First-principles data

According to PBE+D3(BJ), B4N3Sb [Imm2] has a density of states within about 0.2 eV of the Fermi level of 0.293 states/eV per atom. According to GGA-PBEsol, ordered Hf0.2Ti0.8N [R-3m] (-1% biaxial strain in the (0001) plane) has a density of states within about 0.2 eV of the Fermi level of 0.415 states/eV per atom, an energy relative to the unstrained cell of 3.327 meV/atom and a mean in-plane stress, positive in tension of -5.377 GPa. According to r²SCAN+rVV10, ThPtPb [P-62m] (on the lattice of ThCoPb) has a density of states within about 0.2 eV of the Fermi level of 0.788 states/eV per atom. At the GGA-PBE level, Heusler TiFe2Sn (-1% biaxial strain in the (001) plane) (remark: doubtful) shows a density of states within about 0.2 eV of the Fermi level of 0.131 states/eV per atom. According to LDA (VWN), MoRhNi2 [P3m1] has a density of states within about 0.2 eV of the Fermi level of 1.273 states/eV per atom and a mean Fermi velocity of 2.662 10⁵ m/s. According to AM05, B2 TiCo [Pm-3m] (-0.75% uniaxial strain along [111]) (remark: doubtful) has a density of states within about 0.2 eV of the Fermi level of 1.348 states/eV per atom, a mean Fermi velocity of 3.272 10⁵ m/s, an energy relative to the unstrained cell of 0.387 meV/atom and a uniaxial stress, positive in tension of -1.320 GPa. According to r²SCAN, CsCl-type YCu has a density of states within about 0.2 eV of the Fermi level of 0.562 states/eV per atom and a mean Fermi velocity of 6.144 10⁵ m/s. According to BLYP, NiCuAl5 [Cm] has a density of states within about 0.2 eV of the Fermi level of 0.335 states/eV per atom. According to GGA-PBE, La2FeCoSi2 [P-4m2] (-1.5% biaxial strain in the (100) plane, other dimensions held) has a density of states within about 0.2 eV of the Fermi level of 0.505 states/eV per atom. According to GGA-PBEsol, Nb4P2O [P-6m2] has a density of states within about 0.2 eV of the Fermi level of 0.469 states/eV per atom. According to revPBE, C2Si3 [Cm] has a density of states within about 0.2 eV of the Fermi level of 0.122 states/eV per atom. At the rSCAN level, PtSeTe [P3m1] shows a density of states within about 0.2 eV of the Fermi level of 0.303 states/eV per atom and a mean Fermi velocity of 5.458 10⁵ m/s.